Relaxed structures from a DFT study of Si3Ge (P-4m2) with N on 1.04% of the Si sites (3.8×10²⁰ cm⁻³); ordered alloy, periodic array of neutral dopants, site beside 4 Si, at the undoped r2SCAN lattice

They can include metastable forms, forms that only their symmetry keeps from distorting, and reference structures, such as a clean host or a free molecule. Many lattices were held, and may come from another functional.

A doped cell (32 Ge, 1 N and 95 Si atoms, net moment 1 μB), relaxed in r2SCAN on the undoped crystal's lattice:
128
Lattice="7.7711 7.7711 10.9852 7.7711 -7.7711 -10.9852 -7.7711 7.7711 -10.9852" pbc="T T T"
Si 2.089 0.345 -18.023
Ge 0.082 0.094 -16.587
Ge 0.082 3.792 -16.587
Ge -3.865 3.884 -16.473
Si 3.868 -1.926 -15.099
Si 0.006 1.943 -15.074
Si 3.926 1.943 -15.044
Si 1.933 -1.929 -13.75
Si -1.935 1.943 -13.727
Si 1.956 1.943 -13.733
Si -5.816 5.836 -13.711
Si 5.783 -3.878 -12.423
Si 1.949 0.002 -12.388
Si 5.842 -0.009 -12.374
Si -1.935 3.886 -12.385
Si 1.949 3.883 -12.388
Si 5.842 3.894 -12.374
Ge 7.726 -3.874 -11.021
Ge 0.008 -0.001 -10.982
Ge 3.892 0 -10.983
Ge -3.875 3.886 -10.978
Ge 0.008 3.887 -10.982
Ge 3.892 3.886 -10.983
Ge -3.957 7.84 -10.866
Si 7.588 -5.828 -9.688
Si 7.777 -1.968 -9.581
Si 3.884 -1.945 -9.585
Si 0.004 1.943 -9.58
Si 3.888 1.943 -9.58
Si 7.778 1.943 -9.578
Si -3.876 5.83 -9.58
Si 0.003 5.83 -9.578
Si 3.884 5.83 -9.585
Si 7.777 5.854 -9.581
Si -5.81 5.988 -8.252
Si 5.83 -1.952 -8.242
Si 1.947 -1.945 -8.235
Si -1.937 1.943 -8.234
Si 1.946 1.943 -8.235
Si 5.832 1.943 -8.237
Si -1.935 5.835 -8.229
Si 1.947 5.83 -8.235
Si 5.83 5.837 -8.242
Si -1.949 9.714 -8.193
N -5.329 9.714 -7.906
Si 9.86 -4.231 -7.038
Si 5.838 -3.902 -6.91
Si 9.712 -0.077 -6.913
Si 1.946 -0.001 -6.892
Si 5.828 -0.006 -6.899
Si -1.938 3.888 -6.893
Si 1.946 3.886 -6.892
Si 5.828 3.891 -6.899
Si 9.712 3.962 -6.913
Si -1.903 7.768 -6.865
Si 1.959 7.773 -6.892
Si 5.838 7.787 -6.91
Ge 0.004 -0.002 -5.487
Ge 3.889 -0.002 -5.488
Ge 7.776 -0.012 -5.502
Ge -3.893 3.898 -5.507
Ge 0.004 3.887 -5.487
Ge 3.889 3.887 -5.488
Ge 7.776 3.897 -5.502
Ge -3.867 7.803 -5.499
Ge 0.036 7.765 -5.468
Ge 3.906 7.773 -5.488
Ge -3.867 11.624 -5.499
Ge 0.036 11.663 -5.468
Si 7.793 -1.99 -4.151
Si 7.793 5.875 -4.151
Si 11.64 -1.959 -4.113
Si 3.889 -1.944 -4.084
Si -0.003 1.943 -4.089
Si 3.879 1.943 -4.085
Si 7.765 1.943 -4.097
Si 11.635 1.943 -4.115
Si 0.011 5.821 -4.072
Si 3.889 5.83 -4.084
Si 0.022 9.714 -4.073
Si 3.896 9.714 -4.084
Si 9.704 -1.957 -2.764
Si 9.703 1.943 -2.754
Si 13.578 1.943 -2.769
Si -1.957 5.844 -2.767
Si 5.833 -1.944 -2.746
Si 1.937 1.943 -2.737
Si 5.818 1.943 -2.737
Si 1.955 5.82 -2.726
Si 5.833 5.83 -2.746
Si -1.911 9.714 -2.715
Si 1.959 9.714 -2.732
Si 1.935 0.011 -1.379
Si 5.781 0.026 -1.358
Si 9.684 -0.008 -1.421
Si 13.554 -0.007 -1.438
Si 1.935 3.875 -1.379
Si 5.781 3.86 -1.358
Si 9.684 3.894 -1.421
Si 1.954 7.769 -1.391
Si 5.836 7.77 -1.399
Si 1.954 11.659 -1.391
Ge 7.751 0.001 0.002
Ge 11.626 -0.007 -0.016
Ge 15.497 -0.011 -0.036
Ge 7.751 3.885 0.002
Ge 11.626 3.892 -0.016
Ge 0.016 7.761 0.017
Ge 3.896 7.77 0.007
Ge 0.016 11.667 0.017
Ge 3.814 3.816 0.119
Si 7.733 1.943 1.402
Si 11.591 1.943 1.375
Si 3.895 5.826 1.406
Si 7.774 5.826 1.407
Si 3.891 9.714 1.41
Si 3.707 1.943 1.736
Si 9.674 1.943 2.747
Si 13.522 1.943 2.721
Si 1.961 5.669 2.733
Si 5.836 5.821 2.756
Si 1.946 9.714 2.751
Si 5.868 3.888 4.121
Si 9.73 3.883 4.094
Si 5.833 7.768 4.093
Ge 3.878 7.759 5.479
Si 7.782 5.835 6.913
Si 5.814 5.813 8.218

A doped cell (32 Ge, 1 N and 95 Si atoms), relaxed in r2SCAN on the undoped crystal's lattice:
128
Lattice="7.7711 7.7711 10.9852 7.7711 -7.7711 -10.9852 -7.7711 7.7711 -10.9852" pbc="T T T"
Si -1.85 1.943 -19.216
Si 1.943 0.257 -18.066
Ge 0.043 0.05 -16.545
Ge 0.043 3.836 -16.545
Si 3.866 -1.921 -15.106
Si -0.005 1.943 -15.079
Si 3.89 1.943 -15.079
Si 1.943 -1.938 -13.738
Si 1.943 1.943 -13.739
Si 5.85 -3.905 -12.357
Si 1.943 0.002 -12.391
Si 5.83 -0.002 -12.389
Si -1.944 3.887 -12.389
Si 1.943 3.883 -12.391
Si 5.83 3.887 -12.389
Ge 3.891 -3.888 -10.982
Ge 0 0.001 -10.987
Ge 3.886 0.001 -10.987
Ge 0 3.885 -10.987
Ge 3.886 3.885 -10.987
Ge -7.721 7.814 -10.918
Ge -3.935 7.814 -10.918
Si 3.887 -1.942 -9.582
Si 7.775 -1.944 -9.584
Si 0 1.943 -9.582
Si 3.886 1.943 -9.582
Si 7.774 1.943 -9.581
Si -3.889 5.829 -9.584
Si -0.001 5.828 -9.582
Si 3.887 5.828 -9.582
Si 7.775 5.829 -9.584
Si 8.028 -5.828 -9.397
Si 1.943 -1.944 -8.239
Si 5.831 -1.945 -8.239
Si -1.944 1.943 -8.239
Si 1.943 1.943 -8.239
Si 5.83 1.943 -8.239
Si 9.714 1.943 -8.235
Si -1.945 5.831 -8.239
Si 1.943 5.83 -8.239
Si 5.831 5.831 -8.239
Si -5.828 5.921 -8.248
Si -2.035 9.714 -8.23
Si 9.714 -4.142 -7.081
Si 5.829 -3.889 -6.894
Si 1.943 0 -6.895
Si 5.828 -0.001 -6.895
Si 9.714 -0.045 -6.899
Si -1.942 3.887 -6.895
Si 1.943 3.886 -6.895
Si 5.828 3.887 -6.895
Si 9.714 3.931 -6.899
Si -1.944 7.775 -6.894
Si 1.943 7.774 -6.897
Si 5.829 7.775 -6.894
Ge -3.929 7.821 -5.56
Ge -3.929 11.607 -5.56
Ge 0.001 0 -5.49
Ge 3.885 0 -5.49
Ge 7.774 -0.005 -5.496
Ge -3.888 3.891 -5.496
Ge 0.001 3.886 -5.49
Ge 3.885 3.886 -5.49
Ge 7.774 3.891 -5.496
Ge 0 7.773 -5.493
Ge 3.885 7.773 -5.493
Ge 0 11.655 -5.493
Ge 3.885 11.655 -5.493
Si 7.791 -1.965 -4.121
Si 11.637 -1.965 -4.121
Si 3.887 -1.944 -4.089
Si 0.002 1.943 -4.087
Si 3.883 1.943 -4.087
Si 7.771 1.943 -4.089
Si 11.656 1.943 -4.089
Si -0.002 5.83 -4.089
Si 3.887 5.83 -4.089
Si 7.791 5.85 -4.121
Si 0.001 9.714 -4.09
Si 3.884 9.714 -4.09
Si 9.714 -1.947 -2.753
Si 5.829 -1.942 -2.746
Si -1.938 1.943 -2.74
Si 1.943 1.943 -2.739
Si 5.824 1.943 -2.74
Si 9.714 1.943 -2.746
Si -1.944 5.827 -2.746
Si 1.943 5.831 -2.747
Si 5.829 5.827 -2.746
Si -1.94 9.714 -2.746
Si 1.943 9.714 -2.746
Si 5.825 9.714 -2.746
Si 1.943 13.596 -2.747
Si 1.943 -0.005 -1.398
Si 5.806 0.02 -1.372
Si 9.714 0 -1.403
Si 13.622 0.02 -1.372
Si 1.943 3.89 -1.398
Si 5.806 3.866 -1.372
Si 9.714 3.885 -1.403
Si 1.943 7.773 -1.403
Si 5.827 7.769 -1.403
Si 1.943 11.655 -1.403
Ge 7.766 0.003 0.003
Ge 11.662 0.003 0.003
Ge 7.766 3.883 0.003
Ge 0.002 7.771 0
Ge 3.884 7.771 0
Ge 0.002 11.657 0
Ge 3.884 11.657 0
Ge 0.05 3.842 0.067
Ge 3.836 3.842 0.067
Si 7.726 1.943 1.406
Si 11.702 1.943 1.406
Si 3.882 5.827 1.401
Si 7.77 5.829 1.403
Si 3.883 9.714 1.405
Si 3.629 1.943 1.588
N 1.943 1.943 2.746
Si 9.714 1.943 2.742
Si 1.943 5.736 2.738
Si 5.826 5.826 2.746
Si 5.827 3.882 4.091
Si 9.714 3.883 4.088
Si 5.829 7.77 4.09
Ge 3.883 7.766 5.489
Si 7.769 5.827 6.896
Si 5.827 5.829 8.239
